Formula	Symmetry	Case	Functional	Result
Al₆P₃AsSb₂	P3m1, #156	-	PBEsol	bulk modulus 70 GPa
Y4CuZn	P4/mmm	-	HSE06	lowest optical phonon at the zone centre (negative if imaginary) 55.60 cm⁻¹
Rb2TeCl4I2	I4/mmm	at 4.5 GPa	TASK	calculated band gap 1.78 eV
Pd2Tl3	P-3m1	-	HSE03	bulk modulus 68 GPa
CdB2GeO6	R-3	-	HSE06	bulk modulus 162 GPa
Mg₂Zn₃S₄Te	R3m, #160	+1.5% (0001) biaxial strain	HSE06	lattice constant a 4.050 Å; lattice constant c 49.25 Å; density 3.565 g/cm³; mean distance to the nearest neighbour 2.412 Å; shortest distance from Te to its first shell of neighbours 2.674 Å; longest distance from Te to its first shell of neighbours 2.775 Å
D022 VPd₃	-	+2% biaxial (001) strain at constant perpendicular cell length	HSE06	calculated band gap 0.00 eV
CdCN₂ (cadmium carbodiimide)	R3̄m, #166	uniaxially strained by -0.75% along [112̄0]	HISS	calculated smallest direct gap 4.340 eV